Simulation summary

h-BN-like ZnO with 25% Mn substitution on the cation sublattice, layers constrained to be planar (fully relaxed Zn36Mn12O48 supercell, one special quasi-random structure) was studied in LDA (remark: not checked against measurements; an electronic state is unsure; a structure has almost no gap, so the k-mesh may be too coarse; sensitive to the k-mesh or electronic state), where its E − E_wz equals 99.3 meV per formula unit.

Within HSE06 on r2SCAN geometries, an O atom (bonded to 3 In and 1 Zn; 3.25 Å from the defect) at an O vacancy (charge 0; the missing O was bonded to 2 In, 1 Ga and 1 Zn; nearest metals Ga at 2.2 Å, Zn at 2.2 Å, In at 2.3 Å, In at 2.6 Å and In at 3.0 Å) in amorphous 2:1:1 indium-gallium-zinc oxide (remark: such values missed their lab check; a learned potential made the glass; includes a lasting rearrangement of the glass) is found to have an electric quadrupole coupling constant C_Q of the O-17 nucleus of 1.91 MHz.

Within DD-r2SCAN, a technetium substitutional on magnesium (TcMg) in MgO (spin magnetic moments of 2 and 3 μB in charge states +3 and +2, respectively) (remark: such barriers missed their lab check, and real ones can be far lower) is found to have a hole capture barrier E_b (classical, CCD, initial charge state q = +2) of 0.03 eV and a Marcus barrier for hole capture in charge state +2 of 0.04 eV.

Within RPBE, S diffusion along the Σ19 (331)[1-10] symmetric tilt grain boundary in fcc Cu (remark: the same calculation in r2SCAN missed its lab check) is found to have an E_seg relative to the most stable bulk Cu site (negative = bound) of -0.56 eV.

Within DD-PBE0 on HSE06 geometries, the tungsten–gallium complex (WHf–GaHf) in ordered Hf0.5Zr0.5O2 [Pc, No. 7] (polar orthorhombic phase, Hf and Zr in alternate (001) planes, charge -2, spin 3/2, about C1 symmetry, nucleus: Ga with 6 O at 1.93 to 2.19 Å, part of the defect, 3.52 Å from the atom with the most spin) (remark: the isotropic part lacks core polarization) is found to have a gallium-69 contact hyperfine constant of 32.6 MHz and a ⁶⁹Ga anisotropic hyperfine parameter b (A∥ = a + 2b) of 0.65 MHz.

Ti on Al's site at the threading screw (c-type) dislocation in AlN [P63mc] (Burgers vector [0001], line along [0001], lowest core structure found, one defect per 10.0 Å of line) was studied in HSE06 on r2SCAN geometries (remark: the same calculation in r2SCAN missed its lab check in Si), where its segregation energy to the dislocation with E_F at VBM + 1.8 eV, sign chosen so that positive means attraction equals 1.19 eV and its segregation energy to the dislocation with E_F at VBM + 3.94 eV, sign chosen so that positive means attraction equals 2.63 eV.

Within HISS, interstitial H in the SiO2/Si(001) interface region (0.5 Å into the Si from interface 1, bonded to 1 O at charge +1, bonded to 1 Si at charge -1, Fermi level at the VBM of Si, against H2 molecules) (remark: one site in one model; its depth differs with its charge; not checked against measurements) is found to have a formation energy of the defect with charge q = +1 of 0.56 eV and a formation energy of the defect with charge q = -1 of 2.54 eV.

a free-standing (001) slab of polar orthorhombic (Pca21) HfO2 with 4 cation layers (polar axis along c, 1×2 supercell, 1 O²⁻ transferred from the negative to the positive surface per 52 Å²) was studied in r2SCAN+rVV10 (remark: not checked against measurements; it may have no barrier to the lower form; only metastable), where its effective coordination number (ECN) in cation layer 1, counting from the positively polarised face equals 4.8, its effective coordination number (ECN) in cation layer 2, counting from the positively polarised face equals 6.8, its effective coordination number (ECN) in cation layer 3, counting from the positively polarised face equals 6.7 and its effective coordination number (ECN) in cation layer 4, counting from the positively polarised face equals 5.2.

Bi migration by the vacancy mechanism in ZrN [Fm-3m] (on N's site, paired with a vacancy of N) was studied in optB86b-vdW on r2SCAN geometries (remark: the same calculation in r2SCAN missed its lab check), where its E_a for diffusion at constant c_v equals 2.87 eV.

Within r2SCAN+rVV10, the ligand transfer F* + Ga(NMe2)3 → NMe2* + GaF(NMe2)2, which hands NMe2 to a top In atom (originally bonded to 3 O and 3 F) on fluorinated bixbyite In2O3(111), with 3.4 F per nm² (1.78 nm² cell) is found to have a ZPE correction to the transition-state energy (vs. separated reactants) of -0.02 eV.

Within ωB97M-V//r2SCAN+rVV10, the reaction Zn* + 2 F* + CH3CN(g) → Zn vacancy + ZnF2(CH3CN)(g) at a top Zn atom (originally bonded to 5 F) on ZnF2(110) (1.65 nm² cell) (remark: not checked against measurements) is found to have an overall reaction energy per atom removed of 3.21 eV.

Al on In's site with added H (charge +1; 0.6 Å into the amorphous In3GaZn2O8 from the interface; nearest its centre are O at 1.1 Å, Al at 1.3 Å and H at 1.3 Å) in a stack of bilayer of a-HfO2 on top of a-In3GaZn2O8 was studied in PBEsol on HSE06 geometries (remark: atoms' shifts narrowly missed their lab check; one small model of the interface), where its initial-state shift in the 1s binding energy of one oxygen atom caused by the defect centered 1.1 Å away equals -0.48 eV, its initial-state shift in the 1s binding energy of one oxygen atom caused by the defect centered 1.7 Å away equals -0.14 eV, its initial-state shift in the 1s binding energy of one oxygen atom caused by the defect centered 2.1 Å away equals -0.11 eV, its initial-state shift in the 1s binding energy of one oxygen atom caused by the defect centered 2.3 Å away equals 1.00 eV, its initial-state shift in the 2p binding energy of one zinc atom caused by the defect centered 2.6 Å away equals 0.14 eV and its initial-state shift in the 3d binding energy of one indium atom caused by the defect centered 2.7 Å away equals 0.16 eV.

Within RPBE//rev-vdW-DF2, the adsorbate reaction BF* + H* ⟶ HF* + B* on the (111) surface of platinum (remark: the saddle is only one stage's, and another may be higher; DFT didn't follow the whole path) is found to have an energy barrier measured from the isolated adsorbed reactants of 2.37 eV.

the aqueous cleavage of the Si-O bond of Si(OH)3-OB(OH)3⁻ (a cluster model of borosilicate glass) by HO2⁻ (keeping its O-O bond) (3 additional explicit H₂O, etchant at 1 mol L⁻¹, associative reaction path) was studied in ωB97M-V/C-PCM//B3LYP-D4 (remark: this method missed its lab check; continuum solvation is poor at so high a charge), where its ΔG‡ at 25 °C (maximum rise in G from the reactants or any prior minimum) equals 60.5 kJ mol⁻¹ and its log10 of the pseudo-first-order Eyring rate constant per bond in s⁻¹ at 25 °C and 1 mol/L etchant equals 2.2.

Within binary-encounter-Bethe (BEB) theory on Hartree-Fock orbitals with an ωB97M-V threshold, gaseous Mn(CF3)(CO)4 (name: tetracarbonyl(trifluoromethyl)manganese) (remark: not checked against measurements) is found to have an electron-impact ionization rate constant (Maxwellian EEDF, T_e = 2 eV) of 1.7e-16 m³/s, an electron-impact ionization rate constant (Maxwellian EEDF, T_e = 3 eV) of 1.4e-15 m³/s, an electron-impact ionization rate constant (Maxwellian EEDF, T_e = 5 eV) of 1e-14 m³/s and an electron-impact ionization rate constant (Maxwellian EEDF, T_e = 10 eV) of 7.3e-14 m³/s.

the reaction Zr(N(CH3)2)2* + H* → Zr(N(CH3)2)* + HN(CH3)2* on Al-terminated D023-ZrAl3(110) was studied in harmonic transition-state theory on rev-vdW-DF2 (remark: this method missed its lab check on barriers; the saddle is only one stage's, and another may be higher; DFT didn't follow the whole path), where its base-10 logarithm of the per-site forward rate constant in s⁻¹ at 200 °C and unit coverages equals -2.6, its base-10 logarithm of the per-site forward rate constant in s⁻¹ at 300 °C and unit coverages equals 0.3, its base-10 logarithm of the per-site forward rate constant in s⁻¹ at 400 °C and unit coverages equals 2.4 and its common logarithm of the rate constant of the back reaction in s⁻¹ per site, at 300 °C and unit coverages equals 6.6.

Within r2SCAN, the 12 O atoms (those within 4 Å of the defect) at an O vacancy holding one H (charge +1; as H on metal; the missing O was bonded to 3 In and 1 Zn; nearest metals In at 2.1 Å, In at 2.2 Å, In at 2.5 Å, Zn at 2.7 Å and In at 3.6 Å) in amorphous In-Zn oxide (In:Zn = 2:1) (remark: not checked against measurements; a learned potential made the glass; includes a lasting rearrangement of the glass; without the cell's charged background, about 0.2 eV higher per unit of positive charge) is found to have an average defect-induced change in the initial-state O 1s binding energy of the same atoms of 0.05 eV.

An O atom (bonded to 1 In, 1 Ga and 2 Zn; 3.11 Å from the defect) at two interstitial H from a split H2 (charge 0; as one H on metal and a hydroxyl; the metals nearest to either H are In at 1.9 Å, Zn at 2.4 Å, Zn at 2.4 Å, Zn at 2.5 Å and Zn at 2.5 Å) in amorphous 2:1:2 indium-gallium-zinc oxide was studied in r2SCAN (remark: not checked against measurements; a learned potential made the glass; with the core hole its sign may differ), where its initial-state O 1s binding energy relative to the average for oxygen in the defect-free film equals 0.22 eV and its change in the atom's initial-state O 1s binding energy on introducing the defect equals 0.09 eV.

CH3 on tetragonal MoSi2(112), Si-terminated, precovered with C6H6 (1.8 nm⁻²) (1.65 nm² of surface per periodic cell) was studied in RPBE//rev-vdW-DF2 (remark: the same calculation in rev-vdW-DF2 missed its lab check on clean surfaces; an adsorbed state may be short-lived; the clean surface's cell may differ in width), where its shift in adsorption energy vs. the clean surface (positive if weaker) equals 0.36 eV.

Within r2SCAN+rVV10//rev-vdW-DF2, H2O adsorbed on Ru(10-15) precovered with 2.2 tmm per nm² (1.35 nm² cell, tmm: trimethylenemethane) (remark: the same calculation in rev-vdW-DF2 missed its lab check on clean surfaces; the layer rearranges into a lower form than its reference; the search may have missed a lower arrangement of the layer) is found to have an adsorbate binding energy (negative = attractive) of -0.70 eV and a shift in adsorption energy vs. the clean surface (positive if weaker) of 0.30 eV.

Within rev-vdW-DF2, an ordered monolayer of the thiol C6HF5S (R-SH → RS* + H*, R = pentafluorophenyl, H* on a surface anion) on clean rutile SnO2(110) (areal density 3.11 nm⁻², 2-molecule supercell) (remark: this kind of calculation missed its lab check; sensitive to the slab's thickness) is found to have a film thickness from the topmost atom of the uncoated substrate to the topmost atom of the monolayer, ignoring hydrogen of 5.3 angstrom.

Within r2SCAN, the 102 O atoms in amorphous InZnO_x (In/Zn = 5/1) (melt-quench model no. 6, without defects) (remark: not checked against measurements; a learned potential made the glass) is found to have a mean initial-state O 1s core-level shift (CLS) of the 4 sites with 2 In and 1 Zn nearest neighbours, relative to the mean binding energy of all O sites of -0.31 eV, a mean initial-state O 1s core-level shift (CLS) of the 6 sites with 2 In and 2 Zn nearest neighbours, relative to the mean binding energy of all O sites of -0.05 eV, a mean initial-state ΔE_B(O 1s) for the 23 sites with O–In coordination number 3 (zero at the mean of all O sites) of -0.28 eV, a mean initial-state O 1s core-level shift (CLS) of the 23 sites with 3 In and 1 Zn nearest neighbours, relative to the mean binding energy of all O sites of 0.20 eV, a mean initial-state ΔE_B(O 1s) for the 42 sites with O–In coordination number 4 (zero at the mean of all O sites) of 0.07 eV and a mean initial-state O 1s core-level shift (CLS) of the 3 sites with 1 In and 3 Zn nearest neighbours, relative to the mean binding energy of all O sites of 0.15 eV.

SiH2CH3/IrSi(011) (b < a < c setting, Si-terminated) with 8.9 Cl/nm² preadsorbed (1.57 nm² of surface per periodic cell) was studied in RPBE//rev-vdW-DF2 (remark: the same calculation in rev-vdW-DF2 missed its lab check on clean surfaces), where its E_f [CH4(g)/SiH4(g)/H2(g) reference] equals 0.47 eV and its shift in adsorption energy vs. the clean surface (positive if weaker) equals 1.05 eV.

gaseous TiCl3(OiPr) (name: trichloro(isopropoxo)titanium) was studied in binary-encounter-Bethe (BEB) theory on G0W0 levels//ωB97X-D3(BJ) (remark: not checked against measurements), where its peak electron-impact total ionization cross section (TICS) equals 23.5 Å² and its peak position of the electron-impact ionization cross section equals 74 eV.

the gas-phase ligand exchange Co(acac)2 + SiH2I2 → Co(acac)I + SiH2IOC(CH3)(CHC(CH3)(O)) (acac: acetylacetonate) was studied in transition-state theory with Eckart tunneling on ωB97M-V//ωB97X-D3(BJ) (remark: not checked against measurements), where its log10(k_∞/cm³ molecule⁻¹ s⁻¹) at 100 °C equals -18.0, its log10(k_∞/cm³ molecule⁻¹ s⁻¹) at 200 °C equals -17.6, its log10(k_∞/cm³ molecule⁻¹ s⁻¹) at 300 °C equals -17.3 and its log10(k_∞/cm³ molecule⁻¹ s⁻¹) at 400 °C equals -17.1.

Within DD-r2SCAN, the oxygen–hafnium complex (O_i–Hf_In) in InGaZnO4 [P2/m, No. 10] (ordered cation arrangement, at the In site with 6 O nearest neighbours, mean distance 2.19 Å, net magnetization 1 μB in charge state 0 and 0 μB in charge state -1) (remark: one charge is never the lowest (negative U); such values missed their lab check) is found to have a 0 K emission peak width (FWHM) for capture of a VBM hole by the -1 charge state of 0.49 eV.

Bi substituting for W in amorphous Ta40W35Si25 (mean value over the sites sampled) was studied in PBEsol on r2SCAN geometries (remark: not checked against measurements; a learned potential made the glass; some hops differ from the host atom's; only 1 site gave a value; sites were chosen for an easy hop of the host's atom), where its binding energy to a neighboring W vacancy (positive = attractive) equals 0.31 eV and its vacancy-hop activation energy relative to W self-diffusion (migration barrier difference minus binding energy) equals -2.84 eV.

polar orthorhombic (Pca21) HfO2 with Y on 12.5% of the cation sites and Mo on 6.25% of the cation sites (stress-free, one quasi-random Hf26Y4Mo2O64 cell, uniform polarization reversal with oxygen crossing the cation planes, through Pbcm) was studied in r2SCAN+rVV10, where its V/N_cation at the transition state equals 32.94 Å³ and its theoretical electronic band gap (at the transition state) equals 1.44 eV.

Within DD-r2SCAN, a copper substitutional on lanthanum (CuLa) in hexagonal La2O3 [P-3m1, No. 164] (spin magnetic moments of 1 and 0 μB in charge states +1 and 0, respectively) (remark: it has rearranged away from the named sites; the same atoms are lower as another defect; such values missed their lab check) is found to have a reorganization energy in charge state +1, from the optimized geometry of charge state 0 of 1.04 eV, a Huang–Rhys factor in charge state +1, starting from the geometry of charge state 0 of 38, an effective harmonic phonon energy of the q = +1 potential energy curve in the +1/0 configuration coordinate diagram of 22 meV, a reorganization energy in charge state 0, from the optimized geometry of charge state +1 of 1.20 eV, a Huang–Rhys factor in charge state 0, starting from the geometry of charge state +1 of 41 and an effective harmonic phonon energy of the q = 0 potential energy curve in the +1/0 configuration coordinate diagram of 24 meV.

Within RPBE at r2SCAN's lattice, the vacancy–boron complex (VGa–BGa) in GaAs (charge -1, Cs symmetry, local vibrational mode: the 3rd highest of 3) is found to have an ω_harm (64-site cell, 1 k-point) of 493 cm-1.

Within r2SCAN molecular dynamics, one impact of a neutral 5 eV H atom on a-SiO2 surface with 4.1 Si-CH3 moieties per nm² (normal incidence, aimed 0.1 Å from the highest Si atom, on a line passing 1.28 Å from H 1.7 Å above the top and 1.40 Å from C 0.8 Å above the top, slab at 0 K, depth measured below the host's highest atom, negative above it) (remark: one trajectory, not a mean; a learned potential made the glass) is found to have a depth of the impinging particle after 13.6 fs of simulation time of -0.66 angstrom, a depth of the impinging particle after 14.1 fs of simulation time of -0.66 angstrom, a depth of the impinging particle after 16.9 fs of simulation time of -1.06 angstrom, a depth of the impinging particle after 19.2 fs of simulation time of -1.52 angstrom and a depth of the impinging particle after 21.4 fs of simulation time of -1.98 angstrom.

Hf0.5Zr0.5O2 in the antipolar Pbca structure with a cation-site Ti doping level of 12.5% (epitaxial constraint: polar phase (111), biaxial strain +2%, orientation of lowest energy for this phase, 1 SQS, Hf14Zr14Ti4O64) was studied in LDA (remark: not checked against measurements), where its smallest of the three pseudocubic lattice parameters equals 4.974 angstrom, its intermediate pseudocubic lattice constant equals 5.020 angstrom and its longest pseudocubic lattice parameter equals 5.207 angstrom.